Computed values

Calculations on Co2NiCu2 (No. 166) with r2SCAN-L yield a computed band gap E_g of 0.00 eV.
With WC, we obtain for wurtzite MgTe (P63mc) a G_Hill of 10.93 GPa, a polycrystalline Young's modulus (Hill) of 29.82 GPa, a c11 of 52.13 GPa, a c12 of 30.91 GPa and a c13 of 26.61 GPa.
With PET-MAD-S 1.6 (machine-learned potential), we obtain for antifluorite dimagnesium carbide (-2.25% (001) biaxial strain) a cell volume per atom of 12.8 Å³/atom.
With SevenNet-l3i5 (machine-learned potential), we obtain for RuSi3O8 (No. 71) (remark: without LO-TO splitting) a maximum zone-center phonon frequency (no LO-TO splitting) of 856 cm-1.
Calculations on K2ZrTiO6 (No. 8) with PET-OMAD-S (machine-learned potential) yield a cell volume per atom of 13.2 Å³/atom.
With WC, we obtain for Pb3Cd2S3Te2 (No. 160) a reciprocal of the direction-averaged inverse hole effective mass of 0.468 mₑ.
Calculations on C2H8Cl2N4S2Zn (No. 2) with rVV10 yield a computed band gap E_g of 3.53 eV.
With rVV10, we obtain for TaPt3S3Se5 (No. 156) a cell volume per atom of 21.5 Å³/atom.
Calculations on C6H10F6N2Si (No. 13) (at 4 GPa) with DD-r2SCANH yield a computed band gap E_g of 7.17 eV.
Calculations on NbAs (Cmcm) with HSE06 yield an average DOS within approximately ±0.4 eV of the Fermi level of 0.357 states/eV per atom.
Calculations on InGa4AlN6 (No. 143) with MVS yield an average electron effective mass of 0.20 mₑ.
With LDA, we obtain for YSiO (No. 166) an E_onset (α = 10 μm⁻¹) of 1.674 eV, a reflectivity at 589 nm of 37.81 %, a RI at 589 nm of 3.890, an Im(ñ) at 589 nm of 1.053, a RI at 193 nm of 1.514 and an Im(ñ) at 193 nm of 1.859.
Calculations on K4PdP2 (R-3m) with PET-OMat-S (machine-learned potential) yield a cell volume per atom of 34.8 Å³/atom.
Calculations on Hf3SnSe7Te (No. 156) (+1.6% (0001) biaxial strain) with rev-vdW-DF2 yield a cell volume per atom of 26.6 Å³/atom.
Calculations on Hg5MgSe5Te (Pmm2) with HSE12 yield a computed lowest direct band-gap energy E_dir of 0.507 eV.
With HSE06, we obtain for NaYO2 (sodium yttrium oxide) (No. 194) (at 10 GPa) a computed band gap E_g of 5.84 eV.
With LDA, we obtain for MnPtNi2 (No. 123) a bulk elastic modulus of 243 GPa.
With LDA, we obtain for TaSn3S3Se5 (No. 6) an average DOS within approximately ±0.4 eV of the Fermi level of 0.219 states/eV per atom.
Calculations on SrLa2SnO6 (R3) (R3 order with 62% unlike pairs) with PBEsol (remark: doubtful: a label or description may not fit the structure that was computed) yield an energy difference ΔE with respect to the R3 arrangement having 71% dissimilar-atom pairs of -11.07 meV per atom.
With HSE06, we obtain for CuCd2AlTe4 (No. 121) a computed band gap E_g of 1.83 eV.
With SOGGA11, we obtain for U2NiHgSn2 (No. 187) (remark: doubtful) a cell volume per atom of 21.3 Å³/atom.
With MEAM (force field), we obtain for NiPt (Amm2) (+0.5% uniaxial strain along [001]) a cell volume per atom of 13.1 Å³/atom.
With PET-OMat-S (machine-learned potential), we obtain for Sc3Co2Zn (No. 123) (remark: not the ground state) an enthalpy of formation of -0.37 eV atom⁻¹.
Calculations on MgSn2As2 (No. 36) (+2% strain applied along the [100] axis) with PBEsol yield a longitudinal stress in uniaxial tension (+) or compression (−) of 0.992 GPa.